Within PBEsol on HSE06 geometries, the S_O-F_O complex in low quartz (SiO₂) (charge 0, spin 1/2, about C1 symmetry, nucleus: S with 2 Si at 2.07 to 2.11 Å, part of the defect, 2.11 Å from the atom with the most spin) (remark: this charge is never the stable one; the isotropic part lacks core polarization) is found to have an isotropic ³³S hyperfine constant of 12.4 MHz and a uniaxial hyperfine constant (A∥ − a)/2 of sulfur-33 of 15.6 MHz.
The S_O-Fe_Ga complex in monoclinic Ga₂O₃ (charge +2, spin 5/2, on the O site with 3 Ga at a mean 1.91 Å and the Ga site with 6 O at a mean 2.00 Å, about C1 symmetry, nucleus: S with 1 O at 1.67 Å, 2 Ga at 2.25 to 2.37 Å and 1 Fe at 2.63 Å, part of the defect, 2.63 Å from the atom with the most spin) was studied in PBEsol on HSE06 geometries (remark: the isotropic part lacks core polarization), where its isotropic ³³S hyperfine constant equals 15.5 MHz and its uniaxial hyperfine constant (A∥ − a)/2 of sulfur-33 equals 1.86 MHz.
Within DD-PBE0 on HSE06 geometries, the V_Hf-S_O complex in monoclinic HfO₂ in P2₁/c (charge -1, spin 1/2, on the O site with 3 Hf at a mean 2.08 Å, about C1 symmetry, nucleus: S with 1 O at 1.61 Å and 2 Hf at 2.77 to 3.30 Å, part of the defect and with the most spin) (remark: this charge is never the stable one; the isotropic part lacks core polarization) is found to have an isotropic ³³S hyperfine constant of 33.0 MHz and a uniaxial hyperfine constant (A∥ − a)/2 of sulfur-33 of 71.9 MHz.